Crystal & Space group & System & Theory & Remark & Result \\
\hline
4H-SiC(0001), with one H on each top Si atom, after adsorbing 12.2 O per nm² & - & reaction O(g) → O(surface), 0.98 nm^2 surface supercell & r2SCAN+rVV10 & this method missed its lab check on metals; a rebuilt layer, which a real surface needn't reach; on the hexagonally stacked one of this polytype's two terraces & mean reaction energy (from zero up to this coverage) -7.34 eV \\
Ge substituting for one Sc atom in the outermost atomic layer of Sc-terminated ScSi(010) & - & axes c < a < b & rev-vdW-DF2 & this method missed its lab check on pure metals; run without spin, though it may be magnetic & substitution energy (Ge taken from solid Ge, Sc returned to solid Sc) 1.94 eV \\
O vacancy plus added NH near the interface between amorphous HfO2 and the amorphous InGa3Zn2O8 beneath it & - & 0.2 Å into the a-HfO2 from interface 1 & HISS & one site in one model; includes a wider rearrangement of the stack; a lower structure may be missing; the passivant doesn't stay bonded at the defect; not checked against measurements & binding energy (positive if bound) relative to a free NH radical (charge +2 before and after) 1.80 eV; binding energy (positive if bound) relative to a free NH radical (Fermi level at the VBM of amorphous InGa3Zn2O8) 8.44 eV; binding energy (positive if bound) relative to a free NH radical (Fermi level at mid-gap of amorphous InGa3Zn2O8) 4.63 eV \\
pristine Ru(0001) compared to a-HfO2 with a surface OH density of 6.7 per nm² & - & initial uptake of tetrakis(dimethylamido)hafnium after the inhibitor N,N-dimethylaniline (100 Pa; a full layer wherever it stays), precursor pressure of 10 Pa & transition-state theory on r2SCAN+rVV10 (no better than guessing on published processes) & this method missed its lab check on sticking probabilities; first steps on ideal surfaces, not a film's selectivity; one patch of a glass that a learned potential made; this approach missed its lab check on selectivity; uptake on Ru(0001) may be too high & log10 of the uptake rate on Ru(0001) over that on HfO2 (150 °C) -15.6; log10 of the uptake rate on Ru(0001) over that on HfO2 (250 °C) -14.6; log10 of the uptake rate on Ru(0001) over that on HfO2 (350 °C) -13.9 \\
pristine TiN(100) against an amorphous SiO2 surface carrying 4.1 OH groups per nm² & - & initial uptake of (2,4-dimethylpentadienyl)(ethylcyclopentadienyl)ruthenium after the inhibitor (dimethylamino)trimethylsilane (100 Pa; a full layer wherever it stays), precursor pressure of 10 Pa & transition-state theory on optB88-vdW//r2SCAN+rVV10 (no better than guessing on published processes) & r2SCAN+rVV10 missed its lab check on sticking probabilities; first steps on ideal surfaces, not a film's selectivity; one patch of a glass that a learned potential made; the limits are for a further step that takes 1 s or no time; the slab has a lower form; this approach missed its lab check on selectivity; uptake on SiO2 is rough; uptake on TiN(100) may be too high & lower limit of log10 of the uptake rate on TiN(100) over that on SiO2 (250 °C) 16.2; upper limit of log10 of the uptake rate on TiN(100) over that on SiO2 (250 °C) 18.0 \\
gaseous ZnCl(NEt2) & - & name: chloro(diethylamido)zinc & ωB97M-V//ωB97X-D3(BJ) & - & N 2p share of the orbital emptied by vertical ionization 74 %; H 1s share of the orbital emptied by vertical ionization 18 %; root-mean-square radius of the orbital emptied by vertical ionization 1.5 Å \\
SiOCH, modeled as methylated amorphous SiO2 with 2.8 Si-CH3 and 1.4 OH per nm² & - & reaction O-H* + MoO2Br2 → O-MoOBr2(OH)*, simulation cell cross-section 1.45 nm² & HSE06-D3(BJ)//r2SCAN+rVV10 & not checked against measurements; one patch of a glass that a learned potential made; the slab may have a lower form & reaction energy (from the separated reactants to the adsorbed products) -0.59 eV \\
InGaZnO4 (amorphous) & - & O atom (bonded to 2 In and 1 Ga; 3.27 Å from the defect) at an O vacancy holding one H (charge -1; as H on metal; the missing O was bonded to 2 Ga and 1 Zn; nearest metals Ga at 1.6 Å, Zn at 1.6 Å, Ga at 1.9 Å, Zn at 3.6 Å and Ga at 3.8 Å) & r2SCAN meta-GGA & not checked against measurements; a learned potential made the glass; metals trap two of the electrons, and in HSE06 such forms are almost never as stable as charge +1; includes a lasting rearrangement of the glass; without the cell's charged background, about 0.2 eV higher per unit of positive charge; with the core hole its sign may differ & initial-state O 1s binding-energy shift (relative to its element's mean in the defect-free film) -0.67 eV; initial-state O 1s binding-energy shift (relative to the same atom without the defect) 0.12 eV \\
isolated neutral Zn–As diatomic system & - & ΔE = E_pair − ΣE_atom, lowest electronic state identified & scalar-relativistic MP2 & not checked against measurements & interaction energy (1.1 Å apart) 63.18 eV; interaction energy (1.2 Å apart) 39.84 eV; interaction energy (1.3 Å apart) 25.41 eV; interaction energy (1.4 Å apart) 16.21 eV; interaction energy (1.5 Å apart) 10.26 eV; interaction energy (1.6 Å apart) 6.385 eV \\
gas-phase ion-pair formation e⁻ + SnCl4(OMe2) → SnCl4⁻ + Me2O⁺ + e⁻ & - & - & B2GP-PLYP-D3(BJ)//ωB97X-D3(BJ) & not checked against measurements & thermochemical threshold energy at 0 K 7.78 eV \\
Mn substituting for Co at the Σ11 (113)[1-10] symmetric tilt grain boundary in fluorite CoSi2 & - & substituting on the most open Co site, one solute atom per 0.94 nm² & r2SCAN meta-GGA & not checked against measurements & segregation energy from a substitutional site in bulk CoSi2 (negative if bound) -0.94 eV \\
the gas-phase reaction Al(C2H5)2(hfac) → Al(CF2C(O)CHC(CF3)O)(C2H5) + CH3CH2F & - & hfac: hexafluoroacetylacetonate & ωB97M(2)//PBE0-D3(BJ) & not checked against measurements & reaction enthalpy at 298 K 112.9 kJ/mol \\
SiH4 adsorbed on Si-terminated C49-TiSi2(021) (axes a < c < b) & - & - & detailed balance with unit sticking on r2SCAN+rVV10//rev-vdW-DF2 & the same calculation in rev-vdW-DF2 missed its lab check on binding energies & log10 of the desorption rate constant in s⁻¹ (200 °C) 13.2; log10 of the desorption rate constant in s⁻¹ (300 °C) 13.4; log10 of the desorption rate constant in s⁻¹ (400 °C) 13.6 \\
XeF2 on Si(110) terminated by one H atom per surface Si atom & - & coverage 0.80 per nm², reacted: split into Xe (unbound) and 2 × F (on Si), 2 Xe-F bonds opened & ωB97M-V//r2SCAN+rVV10 & not checked against measurements; other products may be lower & reactive adsorption energy from the gas (negative if exothermic) -6.67 eV \\
monoclinic gallium oxide & - & Y_Ga defect, charge 0, on the Ga site with 6 O at 1.94 to 2.07 Å, atom: O with 3 Ga at 1.86 to 1.98 Å, 3.1 Å from the defect & r2SCAN ΔSCF & such values missed their lab check & core-level O 1s binding-energy shift (relative to the same site in the perfect crystal) 0.21 eV; core-level O 1s binding-energy shift (relative to the mean over O's sites in the perfect crystal) 0.34 eV; initial-state part of the O 1s shift (relative to the same site in the perfect crystal) 0.32 eV; final-state (screening) part of the O 1s shift (relative to the same site in the perfect crystal) -0.11 eV \\
aqueous oxidation of the Si-H bond of SiH-H on an edge of a ten-atom cage cut from silicon and capped with H, as on a (100) face (a cluster model of silicon) by peracetic acid & - & concerted oxidation pathway, an alternative to the lowest one located, 3 additional explicit waters, etchant concentration 1 mol/L & PBE0-D3(BJ)/SMD//B3LYP-D4 & this method missed its lab check & Gibbs energy barrier at 25 °C (largest rise from the reactants or any minimum reached first) 112.1 kJ/mol \\
cleavage of CH3CO* into CH3C* and O* on Rh(111) with 6.0 CH3C per nm² preadsorbed & - & cell cross-section 1.01 nm^2 & harmonic transition-state theory on r2SCAN+rVV10//rev-vdW-DF2 & the same calculation in rev-vdW-DF2 missed its lab check on clean surfaces' barriers; the slab's lower magnetic state isn't used & log10 of the forward rate constant in s⁻¹ (200 °C) -5.7; log10 of the forward rate constant in s⁻¹ (300 °C) -2.5; log10 of the forward rate constant in s⁻¹ (400 °C) -0.3; log10 of the backward rate constant in s⁻¹ (300 °C, per site at unit coverages) -2.5 \\
isolated neutral Mo–Tc diatomic system & - & lowest-lying electronic state obtained & scalar-relativistic r2SCAN & - & energy of the next electron configuration found above the lowest (0.3 Å apart) 0.19 eV; energy of the next electron configuration found above the lowest (0.4 Å apart) 0.17 eV; energy of the next electron configuration found above the lowest (0.45 Å apart) 0.08 eV; energy of the next electron configuration found above the lowest (0.5 Å apart) 0.35 eV; energy of the next electron configuration found above the lowest (0.6 Å apart) 0.66 eV; energy of the next electron configuration found above the lowest (0.7 Å apart) 0.36 eV \\
bare Mo(110) & - & Cl atom (in ClMoO; bonded to Mo, and to Mo of the surface) of reacted MoOCl4 (split into ClMoO (on Mo) and 3 × Cl (on Mo)), coverage 0.89 per nm² & r2SCAN ΔSCF on r2SCAN+rVV10 geometries & its lab check passed, but had no case like this; other products may be lower & core-level Cl 2p3/2 binding energy (from the Fermi level, calibrated to one measured line) 198.84 eV \\
amorphous In-Ga-Zn-O (In:Ga:Zn = 1:2:1) & - & O atom (bonded to 2 In and 2 Zn; 2.94 Å from the defect) at an O vacancy (charge 0; the missing O was bonded to 2 Ga and 1 Zn; nearest metals Ga at 1.5 Å, Ga at 1.6 Å, Zn at 2.1 Å, Zn at 3.4 Å and Ga at 3.5 Å) & r2SCAN meta-GGA & not checked against measurements; a learned potential made the glass; with the core hole its sign may differ & initial-state O 1s binding-energy shift (relative to its element's mean in the defect-free film) 0.16 eV; initial-state O 1s binding-energy shift (relative to the same atom without the defect) 0.27 eV \\
Sr5Ti4O13 in the Ruddlesden-Popper structure & - & (001) film at -0.5% biaxial strain, space group Ccce, the ideal Ruddlesden-Popper cell's axes a ≤ b & PBEsol on r2SCAN+rVV10 geometries & this method missed its lab check & optical permittivity along a 5.89; optical permittivity along b 5.89; optical permittivity along c 5.65 \\
clean RuAl(110) & - & surface Ru atom (bonded to 6 Al and 4 Ru, and to Cl of the adsorbate; level with the adsorbate-free surface's top heavy atom; one of 3 alike) beside reacted MoOCl4 (split into Cl3MoO (on Al and Ru) and Cl (on Al and Ru)), at a coverage of 1.00/nm² & RPBE ΔSCF on r2SCAN+rVV10 geometries & its lab check passed, but had no case like this; its calibration, in a metal, may not carry over; other products may be lower & core-level Ru 3d5/2 binding energy (from the Fermi level, calibrated to one measured line) 278.66 eV \\
W native oxide, modeled as a-WO3 with 4.1 OH/nm² & - & reaction Hf(NMe2)4 → HfC8H24N4(H2)* (in which the surface's O-H bond parts, with what it took from the surface in brackets; Hf(NMe2)4 = tetrakis(dimethylamido)hafnium) at a full inhibitor layer of (dimethylamino)trimethylsilane (bound by SiMe3(NMe2) + H* → SiC3H9* + C2H7N; 2.7 per nm²), less one molecule per cell,, cell footprint 1.46 nm², gas pressure set to 10 Pa & transition-state theory on optB88-vdW//r2SCAN+rVV10 & not checked against measurements; an unconfirmed saddle; one patch of a glass that a learned potential made; the product can fall back, so it assumes a further step that takes 1 s; with estimated vibrations & log10 of the net rate per site in s⁻¹, ignoring competing reactions (150 °C) -11.5; log10 of the net rate per site in s⁻¹, ignoring competing reactions (250 °C) -12.9; log10 of the net rate per site in s⁻¹, ignoring competing reactions (350 °C) -13.8 \\
wurtzite GaN & P63mc & Cr on Ga's site, net spin 2 μB at charge +1 and 3 μB at charge 0 & HISS & such values missed their lab check & relaxation energy (charge +1, from the geometry of charge 0) 0.84 eV; Huang Rhys factor (charge +1, from the geometry of charge 0) 13; effective phonon energy (charge +1, along the +1/0 configuration coordinate) 60 meV; relaxation energy (charge 0, from the geometry of charge +1) 0.89 eV; Huang Rhys factor (charge 0, from the geometry of charge +1) 15; effective phonon energy (charge 0, along the +1/0 configuration coordinate) 58 meV \\
Mo(NMe2)4 adsorbed on Ru(0001), with a full layer of H in fcc hollows & - & intact molecule, surface coverage 0.99 nm^-2 & r2SCAN+rVV10 & at best metastable, as a reacted form is lower in r2SCAN+rVV10 & shortest nonbonded distance from adsorbate H to surface Ru 2.98 Å; largest change in Mo-N bond length on adsorption -0.028 Å \\
gaseous acetic acid (AcOH) & - & C atom (bonded to 3 H and C), free gas-phase molecule & r2SCAN on r2SCAN+rVV10 geometries & - & Bader charge of C (ground state) 0.04 e; Bader charge of C (with the core hole, counting its charge) -1.10 e \\
solid C24H54O3Si3 (SMILES CC(C)(C)[Si]1(C(C)(C)C)O[Si](C(C)(C)C)(C(C)(C)C)O[Si](C(C)(C)C)(C(C)(C)C)O1) & - & molecular crystal, space group R-3c, Z = 2 in the primitive cell & rev-vdW-DF2 & this method missed its lab check on differences between like compounds; this functional's sublimation energies depend on the pseudopotentials & static sublimation energy (no vibrations) 152.8 kJ/mol; sublimation enthalpy at 298 K (estimated as the static energy minus 2RT) 147.9 kJ/mol; energy to separate the crystal into unrelaxed molecules 156.6 kJ/mol; energy change of a free molecule on relaxing from its shape in the crystal -3.8 kJ/mol \\
F-43m SiGe containing 2.2×10²⁰ cm⁻³ of B_Ge defects (0.926% of Ge sites) & - & chemically ordered alloy, periodic neutral impurities, r2SCAN lattice of the undoped host, spin-orbit coupling neglected & TASK on r2SCAN geometries & the same calculation in HSE06 missed its lab check & calculated change in the band gap on doping (between the host-like band edges) -0.010 eV \\
interstitial H near the SiO2/Si(111) interface & - & z = 5.3 Å into a-SiO2 (z = 0 at interface 2), nearest bonded atoms 1 O at q = +1 and 1 Si at q = -1 & TASK & one site in one model; the same calculation in HSE06 missed its lab check & transition level above valence band of Si (+1/-1) 0.64 eV \\
C on O's site in a stack of monoclinic HfO2(010) between TiN(001) electrodes with 3.7 more O per nm² & - & 2.2 Å from the electrode's outer plane at interface 1, at a site bonded to 2 Hf + 1 Ti, 9.4×10¹³ per cm² & LAK & one site in one model & number of Bader electrons that the electrode gains from the defect -0.50; Bader charge of the C atom -1.87 e \\
Fe(C2H4N4)(OH)(H2O)4²⁺ (aq) & - & octahedral, sextet, ligand bound by 1 ring N, protonated at ring N; ligand, in any protonation state: 3-amino-1,2,4-triazole & ωB97M-V/SMD//B3LYP-D4 with no outer waters & - & HOMO energy -9.230 eV; LUMO energy (may be a diffuse state) -1.493 eV; continuum solvation energy -815.4 kJ/mol; dipole moment (about the center of mass) 2.85 D \\
amorphous Ga-Zn mixed oxide with a molar Ga-to-Zn ratio of 1:1 & - & O atom (bonded to 2 Ga and 1 Zn; 1.93 Å from the defect) at interstitial H (charge -1; as a hydroxyl; nearest metals Zn at 2.5 Å, Ga at 2.6 Å, Zn at 2.6 Å, Zn at 2.6 Å and Zn at 2.6 Å) & r2SCAN meta-GGA & such values missed their lab check; a learned potential made the glass; it may ionize in a larger cell; metals trap two of the electrons, and in HSE06 such forms are almost never as stable as charge +1; includes a lasting rearrangement of the glass & quadrupole coupling C_Q of ¹⁷O 5.18 MHz; field-gradient asymmetry η 0.22 \\